Calculated properties

## interstitial H near the interface of orthorhombic Hf0.5Zr0.5O2(100) on amorphous Al2O3, 2.5 Å into the amorphous Al2O3 from interface 2, bonded to 1 O at charge +1, bonded to 2 Al at charge -1
TASK results
remark: one site in one model; the same calculation in HSE06 missed its lab check
ε(+1/-1) above the valence band of orthorhombic-phase Hf₀.₅Zr₀.₅O₂: 3.22 eV

## vacant O site near the interface of orthorhombic-phase Hf₀.₅Zr₀.₅O₂(100) on amorphous SiO₂, 5.7 Å into the amorphous SiO2 from interface 1, at a site bonded to 2 Si
DFT-r2SCAN results
remark: one site in one model; includes a wider rearrangement of the stack; not converged with the cell's size; the same calculation in HSE06 missed its lab check
ε(+2/0) above the valence band of orthorhombic-phase Hf₀.₅Zr₀.₅O₂: 2.46 eV